Calculated properties

At the DFT-r2SCAN level, the Ir(111)/Si-terminated 3C-SiC(111) coincidence interface containing Ti (one solute atom per 0.77 nm², matched at 4:3 surface cells, rotated by 30°, SiC strained by 1.9% and 1.9%) (remark: not checked against measurements; an idealized interface, with no sites tried inside the SiC) shows a segregation energy at the most stable site, relative to a substitutional site in bulk Ir (negative = favorable segregation) of -0.19 eV. According to RPBE, Ti segregant at the Ta-terminated Ir(111)/WC-type TaN(0001) coincidence interface (one solute atom per 1.02 nm², matched at 16:13 surface cells, rotated by 13.9°, TaN strained by 2.7% and 2.7%) (remark: not checked against measurements; an idealized interface, with no sites tried inside the TaN) has a segregation energy at the most stable site, relative to a substitutional site in bulk Ir (negative = favorable segregation) of 0.12 eV. According to DFT-r2SCAN, palladium at the coincidence-lattice interface of iridium (111) with the oxygen-terminated (0001) face of α-quartz SiO₂ (substituting on the most compressed Ir site, one solute atom per 0.83 nm², matched at 13:4 surface cells, rotated by 13.9°, SiO2 strained by -0.4% and -0.4%) (remark: not checked against measurements; an idealized interface, with no sites tried inside the SiO2; the partner has distorted) has an E_seg relative to a substitutional site in bulk Ir (negative if bound) of 0.19 eV. According to RPBE, ruthenium at the Σ9 (221)[1-10] symmetric tilt grain boundary in fcc iridium (one solute atom per 0.89 nm²) (remark: the same calculation in r2SCAN missed its lab check) has a segregation energy at the most stable site, relative to a substitutional site in bulk Ir (negative = favorable segregation) of -0.05 eV.